[PBEsol ΔSCF on r²SCAN+rVV10 geometries] bare (0001)-oriented slab of hexagonal La2O3, C atom (in C5H7O2; bonded to H and 2 C) of reacted acetylacetone (enol) (split into C5H7O2 (on La) and H (on O)), 0.83 nm⁻² coverage (remark: its lab check passed, but had no case like this; other products may be lower; a little less sure, as it converged slowly): core-level C 1s binding energy (from the vacuum level of the adsorbate-free surface, calibrated to one measured line) = 289.08 eV
[r²SCAN ΔSCF on r²SCAN+rVV10 geometries] hydroxylated anatase TiO2(001) surface (4.7 terminal OH/nm²), C atom (bonded to 2 H and 2 C; one of 2 alike) of intact adsorbed trimethyl(pyrrolidino)silane, 0.78 nm⁻² coverage (remark: its lab check passed, but had no case like this; the real surface's full reconstruction is left out; at best metastable, as a reacted form is lower): core-level C 1s binding energy (from the vacuum level of the adsorbate-free surface, calibrated to one measured line) = 290.05 eV